First-principles data

Crystal & System & Theory & Remark & Trap charge state in equilibrium with EF at Ev of 4H-SiC [e] & Equilibrium charge state at EF = EC in 4H-SiC [e] \\
\hline
interstitial C near the interfaces of SiO2 on 4H-SiC(0001) and (000-1) & 4.5 Å deep in a-SiO2 on C-face 4H-SiC (000-1), interface 2, bonded to 1 O and 1 Si in charge state +2, to 1 O and 2 Si in charge state -2 & HISS & one site in one model; shallow levels aren't counted; includes a wider rearrangement of the stack; probably a metastable form & 2 & -1 \\
interface-adjacent O vacancy in the Al2O3/4H-SiC(0001) heterostructure & Si-face (0001) 4H-SiC/a-Al2O3 interface 1, site 3.4 Å into the Al2O3, bonded to 3 Al & HSE & one site in one model; shallow levels aren't counted; includes a wider rearrangement of the stack; a lower structure may be missing & 2 & 0.00 \\